Calculated properties

Crystal; System; Functional; Remark; Total electron-impact ionization cross section at 15 eV [Å²]; Total electron-impact ionization cross section at 20 eV [Å²]; Total electron-impact ionization cross section at 30 eV [Å²]; Total electron-impact ionization cross section at 50 eV [Å²]; Total electron-impact ionization cross section at 70 eV [Å²]; Total electron-impact ionization cross section at 100 eV [Å²]
gaseous GaF2(OH); name: difluoro(hydroxo)gallium; binary-encounter-Bethe (BEB) theory on G0W0 levels//ωB97X-D3(BJ); not checked against measurements; 0.148; 1.28; 3.30; 5.58; 6.55; 6.99